Simulation summary

crystal & space group & system & method & remark & result \\
\hline
Ag2 Pd1(001) surface & Pnma & d_slab = 4.5 Å & PBEsol & doubtful & DOS near E_F (about ±0.2 eV) 0.423 states/eV per atom \\
Rh5CoAl4 & P4/mmm & (110) surface, 4.2 Å film & HSE06 & doubtful: it includes the strain energy of another functional's geometry & specific surface energy 2.15 J m-2 \\
HfCoAl2 & P4/mmm & Ta substituting for Hf, 1 in 8 & optB86b-vdW & doubtful & net spin magnetization integrated over the cell 3.065 μB \\
TiMo3Te8 & Pmm2 & - & LDA & - & DOS near E_F (about ±0.4 eV) 0.470 states/eV per atom \\
Co1 Cu4 Ni1(010) surface & Cm & d_slab = 3.7 Å & HSE06 & - & DOS near E_F (about ±0.2 eV) 0.201 states/eV per atom; largest on-site spin moment 2.152 μB \\
Mo2 Nb1 Ti1 & Fm-3m & - & PBEsol & - & DOS near E_F (about ±0.2 eV) 1.108 states/eV per atom; average Fermi velocity 5.083 10⁵ m/s; Hill shear modulus 50.39 GPa; polycrystalline Young's modulus (Hill) 140.0 GPa; elastic stiffness coefficient c11 317.8 GPa; elastic stiffness coefficient c12 155.4 GPa \\
Ru2NiCu & P4/mmm & - & PBEsol & - & volume 12.2 Å^3/atom \\
As1 S2 Sn6 Te3(010) surface & C2/m & d_slab = 19.1 Å & r²SCAN+SOC & - & work function φ 4.57 eV \\
Ba1 O3 Sb1 & C2/m & - & LDA & - & volume 15.0 Å^3/atom \\
Cd2 Se1 Te1(110) surface & I-42d & d_slab = 4.4 Å & HSE06 & - & ionisation energy 6.08 eV \\
Ga1 In2 Mg5(100) surface & I4/mmm & d_slab = 11.1 Å & PET-OMAD-S (machine-learned potential) & - & specific surface energy 0.62 J m-2 \\
Ba3Sr5S8 & Amm2 & - & MACE-MPA-0 (machine-learned potential) & - & E_form -2.01 eV/atom \\
Ga5SbAs2Se3 & Pmm2 & - & PBEsol & - & speed of sound (shear waves, polycrystal) 2.147 km s⁻¹; elastic-constant Debye temperature T_D 243.8 K \\
Ca3 Ga2 Ge2(010) surface & Immm & d_slab = 11.1 Å & HSE06 & doubtful: it includes the strain energy of another functional's geometry & specific surface energy 1.00 J m-2 \\
MgZn4O5 & Immm & - & TASK & doubtful & hole eff. mass (directional harmonic avg.) 1.055 m0 \\
Ge8 S3 Se4 Te1 & Cm & Br incorporated on the Se sublattice (site 2 of 4), 1 out of 12 & PET-OMAD-S (machine-learned potential) & - & substitutional energy 0.00 eV \\
W6SeS3 & Amm2 & - & HSE06 & - & DOS near E_F (about ±0.4 eV) 0.581 states/eV per atom \\
AsO2 (arsenic dioxide) & Pnma & 2D form, 2-layer & HSE06+D3 & - & ⟨d_NN⟩ 1.705 Å; z_max − z_min of the atomic positions 10.02 Å; mean interlayer spacing ⟨d⟩ 4.419 Å \\
C4 Mo3 Ta3(110) surface & P4mm & d_slab = 4.4 Å & r²SCAN+SOC & - & work function φ 3.59 eV \\
Co1 Ru2(11-20) surface & P-6m2 & d_slab = 7.9 Å & BLYP & doubtful: it includes the strain energy of another functional's geometry & specific surface energy 2.36 J m-2 \\
InGa3Al2N6 & P31m & (10-10) surface, 4.8 Å film & N12-SX & - & EA 3.50 eV \\
Ca3 La1 Ni8 & R3m & neutral Ca vacancy (next to 4 Ca and 12 Ni), 36-atom simulation cell, with respect to the elemental phases & PET-OMat-S (machine-learned potential) & - & defect formation energy 0.91 eV \\
Ag2SnSe3 & Cmc21 & - & r²SCAN+D3(BJ)-ATM & - & E_form -0.27 eV/atom \\
Ga3Al3N5P & Cm & neutral Al interstitial, 36-atom cell & r2SCAN & - & maximum change in position of a host atom 1.554 Å \\
Al4 La1 Sc5 & P4/mmm & - & vdW-DF3-opt2 & - & DOS near E_F (about ±0.2 eV) 0.599 states/eV per atom \\
Ga2 Se1 Te1 & Pnma & 2D form, 1L & PBEsol+D3 & - & cleaving energy 0.30 J m-2 \\
Mn2Pt5Zn & - & (100) film, about 8 Å thick ({110} on the underlying cubic axes) & r2SCAN & - & magnetic moment per atom 1.18 μ_B/atom \\
Ir1 P1 Zr2 & P-1 & Nb incorporated on the Zr sublattice (next to 3 Ir and 4 P), 1 out of 16 & HSE06 & - & DOS near E_F (about ±0.4 eV) 0.474 states/eV per atom \\
fluorite-type PtSn2 & Fm-3m & vanadium incorporated on the Sn sublattice, 1 out of 16 & BEEF-vdW & - & DOS near E_F (about ±0.4 eV) 0.470 states/eV per atom; spin polarization P close to the Fermi level 16.41 %; net spin magnetization integrated over the cell 2.168 μB; largest on-site spin moment 2.237 μB \\
C1 Ga1 Nb1 Ti1 & P-6m2 & neutral Ti-on-Nb antisite, calculated in a cell of 32 atoms & HSE06 & - & DOS near E_F (about ±0.4 eV) 0.243 states/eV per atom \\
Al2 C2 Cr1 Nb3 & P3m1 & Zn incorporated on the Al sublattice (15-fold site), 1 out of 8 & r²SCAN+SOC & - & DOS near E_F (about ±0.4 eV) 0.436 states/eV per atom \\
La2YNi & P4mm & - & r²SCAN+rVV10 & - & volume 28.1 Å^3/atom \\